Simulation summary

[DFT (r2SCAN)] (O2)_i in low-density a-InGaZnO4 (ρ = 4.75 g cm⁻³), site: beside a void, form at q = 0: triplet O2, metal bonds: none on either O, EC − EF = 0 eV, reference: O2(g) (remark: a learned potential made the glass; not checked against measurements, and a related check on crystals missed; without dispersion; one site in one model): defect formation energy, q = 0 = -0.18 eV, defect formation energy, q = -1 = -0.48 eV
[HISS] interstitial O near the interfaces of the Si(001)/SiO2/ZrO2 stack, 3.2 Å into the amorphous ZrO2 from interface 3, the second interface of SiO2 with ZrO2, bonded to 3 Zr at charge -2, Fermi level at the VBM of Si, against O2 molecules (remark: one site in one model; not converged with the cell's size; not checked against measurements): formation energy (q = -2) = -2.46 eV
[DFT (r2SCAN)] fluorine substituting for oxygen in amorphous indium gallium zinc oxide (In:Ga:Zn = 3:1:1), O site with d(O–Zn) = 2.07 Å and d(O–In) = 2.12, 2.16, 2.22 Å in the defect-free cell, εF at CBM, μ = ½E(F2) and ½E(O2) (remark: a learned potential made the glass; not checked against measurements; one site in one model): defect formation energy, q = +1 = -1.14 eV
[DD-PBE0] N on O's site in amorphous In-Ga oxide (In:Ga = 2:1), at an O site originally bonded to Ga at 1.85 Å, In at 2.17 Å, In at 2.18 Å, Ga at 2.23 Å, Fermi level at the conduction band minimum, against ½N2 and ½O2 (remark: a learned potential made the glass; not checked against measurements, and a related check on crystals missed; one site in one model): defect formation energy, q = +1 = 5.55 eV, defect formation energy, q = -1 = 3.63 eV
[DD-PBE0] N-for-O substitution in amorphous Ga-Zn oxide with 1 Ga to every 5 Zn, O site with d(O–Ga) = 1.82 Å and d(O–Zn) = 1.94, 2.07, 2.11 Å in the defect-free cell, εF at CBM, μ = ½E(N2) and ½E(O2) (remark: a learned potential made the glass; not checked against measurements, and a related check on crystals missed; a single hole may be bound too weakly; one site in one model): defect formation energy, q = 0 = 4.87 eV
[optB88-vdW//rev-vdW-DF2] Mo adatom on F-precovered Mo(110) (10.7 F/nm²), 1.12 nm² surface supercell (remark: the same calculation in rev-vdW-DF2 missed its lab check on clean surfaces; the layer rearranges into a higher form than its reference, and a lower one may exist; the layer has a lower arrangement that the search missed): formation energy with solid elemental Mo as reference = 1.53 eV, adsorption energy difference from the bare surface (positive if weaker) = 0.50 eV
[rev-vdW-DF2] MoO(NH) on β-Mo2N(001) with both Mo and N atoms in the terminating layer (remark: this method missed its lab check): formation energy relative to Mo(s), NH3(g), H2O(g) and H2(g) = -1.41 eV
[RPBE//rev-vdW-DF2] CH3CH2C* on tetragonal MoSi2(110) (Mo/Si termination) (remark: the same calculation in rev-vdW-DF2 missed its lab check): formation energy relative to CH4(g) and H2(g) = 2.40 eV
[rev-vdW-DF2] CH2CCHCCH2/NiAl(110) with mixed Al/Ni termination (remark: this method missed its lab check): formation energy relative to CH4(g) and H2(g) = 5.79 eV
[hybrid DFT (HSE06)] a-HfO2/a-InGaZn4O7 interface with a nearby oxygen vacancy, 2.7 Å from interface 1 in a-InGaZn4O7, coordinated by 1 Ga and 3 Zn, EF at the a-InGaZn4O7 VBM, chemical potential referenced to O2 molecules (remark: one site in one model; includes a wider rearrangement of the stack; not converged with the cell's size; a lower structure may be missing; not checked against measurements): formation energy (q = +2) = -1.89 eV
[rev-vdW-DF2] atomic N adsorbed on Ru(0001) precovered with 11.8 F per nm², 1.02 nm² cell (remark: this method missed its lab check on clean surfaces): formation energy relative to NH3(g) and H2(g) = 0.64 eV, adsorption energy difference from the bare surface (positive if weaker) = 1.01 eV
[DFT (r2SCAN)] Cl_i defect in amorphous In-Ga-Zn oxide, cation ratio In:Ga:Zn = 1:2:1, site where the -1 charge state is a chloride anion, Cl coordinated to one Zn at 2.31 Å and two In at 2.96 and 2.99 Å, EF at the conduction band edge, with respect to 1/2 Cl2 (remark: a learned potential made the glass; not checked against measurements; one site in one model): defect formation energy, q = -1 = -1.77 eV
[RPBE//rev-vdW-DF2] Sc(C2H4)Cl2 adsorbed on Al/Sc-terminated Al3Sc(111) (remark: the same calculation in rev-vdW-DF2 missed its lab check): formation energy relative to Sc(s), CH4(g), HCl(g) and H2(g) = -1.96 eV
[rev-vdW-DF2] Hf(HN(CH3)2)N adsorbed on Hf/N-terminated HfN(100) (remark: this method missed its lab check; the program warned about an electronic state): formation energy relative to Hf(s), CH4(g), NH3(g) and H2(g) = 1.04 eV
[RPBE//rev-vdW-DF2] Ni(Me-amd) adsorbed on Ni/Si-terminated NiSi(111), Me-amd: N,N'-dimethylacetamidinate (remark: the same calculation in rev-vdW-DF2 missed its lab check): formation energy relative to Ni(s), CH4(g), NH3(g) and H2(g) = 3.68 eV
[RPBE//rev-vdW-DF2] SiCl2CH3(ads) on TaSi2(10-12) with Si termination (remark: the same calculation in rev-vdW-DF2 missed its lab check): ΔE_form (ref. CH4(g), SiH4(g), HCl(g), H2(g)) = -1.13 eV